crystal  system  theory  remark  standard-state Gibbs free energy change (25 °C) [kJ/mol]
aqueous conversion of [Hf(H3SiO4)2(OH)4]²⁻ (octahedral, singlet, ligand bound by 2 O, protonated at O ×6) to [Hf(H2SiO4)(H3SiO4)(OH)3]²⁻ (octahedral, singlet, ligand bound by 3 O, protonated at O ×5)  balanced by liquid water; ligand, in any protonation state: silicate  ωB97M-V/SMD//B3LYP-D4 with no outer waters  not checked against measurements  16.4
aqueous conversion of [Co(C4H5NO4)(H2O)3] (octahedral, quartet, ligand bound by 1 amine N and 2 carboxyl O) to [Co(C4H5NO4)(H2O)4] (octahedral, quartet, ligand bound by 1 amine N and 1 carboxyl O)  balanced by liquid water; ligand, in any protonation state: L-aspartate  ωB97M-V/SMD//B3LYP-D4 with no outer waters  not checked against measurements  20.0
the aqueous conversion of [Cu(C2H4NO2)3]⁻ (square pyramidal, doublet, ligand bound by 3 amine N and 2 carboxyl O) to [Cu(C2H4NO2)3(H2O)]⁻ (square pyramidal, doublet, ligand bound by 3 amine N and 1 carboxyl O)  balanced by liquid water; ligand, in any protonation state: glycinate  ωB97M-V/SMD//B3LYP-D4 with 12 explicit outer waters and a learned potential's vibrations  not checked against measurements; unsure by about 10 kJ/mol  24.0
aqueous conversion of [Cd(C6H5O2)(H2O)4]⁺ (distorted octahedral, singlet, ligand bound by 1 phenolic O and 1 phenolic OH, protonated at coordinated phenolic O) to [Cd(C6H5O2)(H2O)5]⁺ (octahedral, singlet, ligand bound by 1 phenolic O, protonated at phenolic O)  balanced by liquid water; ligand, in any protonation state: catecholate  r2SCAN-D4/SMD//B3LYP-D4 with no outer waters  not checked against measurements  2.4